CaSb2Te4 [R-3m] by vdW-DF3-opt2 -> magnetic moment per atom 0.00 μB/atom